[HSE06 hybrid DFT] CuCd2ScTe4 (R-3m): computed least direct gap = 1.97 eV
[DFT (PBE)] LiTiNiAl (No. 216): computed least direct gap = 1.11 eV
[HSE06 hybrid DFT] CsKTa2S6 (P3m1): computed least direct gap = 0.89 eV
[r2SCAN+rVV10] K2CdRuCl6 (Fm-3m): computed least direct gap = 0.27 eV
[HSE06 hybrid DFT] Rb2CeO3 (C2/m): computed least direct gap = 4.08 eV
[HSE06 hybrid DFT] TlFeF₆ (No. 148): computed least direct gap = 4.42 eV, density = 5.04 g/cm³
[HSE06 hybrid DFT] HgAu₂Se₂ (No. 15): computed least direct gap = 3.36 eV, density = 6.60 g/cm³
[HSE06 hybrid DFT] BaTiF₆ (No. 225): computed least direct gap = 7.27 eV, density = 2.79 g/cm³, energy above competing phases = 14 meV/atom
[HSE06+D3] LiCuBr₂ (No. 166): computed least direct gap = 4.33 eV, density = 3.99 g/cm³, energy above competing phases = 112 meV/atom
[r2SCAN+rVV10] RbY₂SbS₅ (No. 143): computed least direct gap = 1.45 eV
[HSE06 hybrid DFT] NaErTe₂ (No. 166) (remark: 4f levels left out): computed least direct gap = 3.09 eV
[HSE06 hybrid DFT] Rh2Sb3P3 (R-3): computed least direct gap = 0.21 eV
[HSE06 hybrid DFT] CuMoO4 (P42/m): computed least direct gap = 3.80 eV
[HSE06 hybrid DFT] Al(CO3)(OH) (Cc): computed least direct gap = 7.09 eV, density = 2.35 g/cm³, energy above competing phases = 50 meV/atom
[r2SCAN meta-GGA] Ag₂ZrGe₂O₇ (No. 2): computed least direct gap = 2.34 eV
[HSE06 hybrid DFT] Tl2PbF6 (P-3m1): computed least direct gap = 3.74 eV